Computed values

Formula, Space group, System, Method, Remark, Result
adsorbate-free θ-phase TaN(0001) with Ta as the top layer, -, "ordered monolayer of the thiol C4H10S (R-SH → RS* + ½ H2, R = butyl), packing density 5.38 molecules/nm², 2 per supercell", r2SCAN+rVV10 on rev-vdW-DF2 geometries, "not checked against measurements; the uncoated surface has a lower, rebuilt form", energy change per molecule on reaction of the gas with the uncoated surface (negative if energy is released) -3.12 eV
amorphous InGaZnO4 with 6.9 OH per nm², -, "band of the bend of OH bonded to Hf and In (the higher in wavenumber of 2 such; one mode per cell) at the reacting site before the step O-HfCl3* + H2O → O-HfCl2(OH)* + HCl (earlier: HfCl4 binds at O-H and loses Cl as HCl), 1.2 nm² cell", PBEsol, "not checked against measurements; one small patch, and a learned potential made the glass; other bonds also changed, which the equation doesn't show", out-of-plane IR intensity per cell 14 km/mol
ordered GeSe0.75S0.25, P-1, "germanium-site tungsten, chemically ordered alloy, 2i lattice site, coordination shell of 1 S and 2 Se with mean radius 2.53 Å", HSE06, -, ZPL (h⁺ capture at q = 0) 0.73 eV; structural relaxation energy after a defect of charge 0 captures a hole 0.29 eV; average phonon energy for hole capture in charge state 0 24 meV; lower-bound estimate of the Huang–Rhys parameter S for hole trapping in charge state 0 12.2; classical energy barrier for hole capture by multiphonon emission at charge 0 0.16 eV; PL peak position for radiative hole capture by the 0 charge state 0.44 eV
Ru30W45C25 with an amorphous structure, -, liquid-quenched, PBEsol, a learned potential made the glass, smallest distance between two carbon atoms 2.39 Å; minimum C–Ru interatomic distance 1.93 Å; minimum C–W interatomic distance 1.99 Å; smallest distance between two ruthenium atoms 2.49 Å; minimum Ru–W interatomic distance 2.43 Å; smallest distance between two tungsten atoms 2.55 Å
polar orthorhombic (Pca21) ZrO2 with Y on 12.5% of the cation sites and compensating vacancies on 3.12% of the O sites, -, "clamped to the polar phase's (001) plane at -2% biaxial strain, in its own lowest orientation, one quasi-random Zr28Y4O62 cell", HSE06 on r2SCAN+rVV10 geometries, not checked against measurements; a more distorted form of the stress-free polar phase is lower, "energy difference from the polar Pca2_1 film, E − E_film(Pca2_1) -22.5 meV per formula unit"
monoclinic gallium oxide, -, "complex of gallium-site zinc and gallium-site zinc, most stable geometry for each charge state", DD-r2SCAN, not checked against measurements, "relaxation volume for q = -1, E_F at the VBM 6.6 Å3; relaxation volume (charge state -1, electron reservoir at the CBM) -0.6 Å3"
reaction Ni(iPr-dad)2(g) + 5 CH3OH(g) → Ni(s) + 4 HCN(g) + 5 CO(g) + 12 CH4(g), -, "iPr-dad: 1,4-diisopropyl-1,4-diazabutadiene", ωB97M-V with measured sublimation enthalpies, this method missed its lab check, reaction enthalpy at 298 K 0.95 eV
freestanding (001)-oriented rutile TiO2 (P42/mnm) film 10 cation layers thick, -, "2×2 slab, both faces treated alike, 2 × (2 N substituting 3 O) per face, per 84 Å² cell", r2SCAN+rVV10, not checked against measurements, "average net cation charge from Bader analysis in cation layer 7, counted from the termination with the higher vacuum level 2.35 e; average net cation charge from Bader analysis in cation layer 8, counted from the termination with the higher vacuum level 2.32 e; average net cation charge from Bader analysis in cation layer 9, counted from the termination with the higher vacuum level 2.24 e; average net cation charge from Bader analysis in cation layer 10, counted from the termination with the higher vacuum level 2.08 e"
isolated Ta adatom on strained Au(111) (in-plane ε_xx = ε_yy = −1.5%), -, -, r2SCAN+rVV10, "this method missed its lab check on metal adatoms; the adatom is metastable, as it's lower once it enters or rearranges the surface", "adatom adsorption energy E_ads (gas-phase atom as zero, negative if bound) -4.302 eV"
cyclo[C(CH2O)CHCHCHCH] adsorbed on Ir(100), -, -, rev-vdW-DF2, this method missed its lab check, "formation energy taking H2O(g), CH4(g) and H2(g) as reference states 4.04 eV"
HfN (hafnium nitride), Fm-3m, "isolated 1.17 nm thick (111) slab, thickness 9 atomic layers, two Hf-terminated surfaces, T = 300 K, I ∥ [10-1]", PBEsol + non-self-consistent spin-orbit coupling on rescaled r2SCAN geometries, not checked against measurements; functionals differ widely on its moments, ballistic-limit G/W 13.3 G₀/nm; ballistic conductance per unit cross-sectional area 0.886 ×10¹⁵ S/m²; per-area ballistic conductance ratio (G/A)/(G/A)_bulk 0.772; conductivity relative to bulk at the same constant relaxation time 0.256
N on O's site near the interface of amorphous Al2O3 on amorphous InGaZn4O7, -, "5.2 Å into the amorphous Al2O3 from interface 1, at a site bonded to 3 Al", r2SCAN, one site in one model; a metastable level in HSE06; the same calculation in HSE06 missed its lab check, (+1/0) charge transition level above the VBM of amorphous InGaZn4O7 1.06 eV; (0/-1) charge transition level above the VBM of amorphous InGaZn4O7 1.26 eV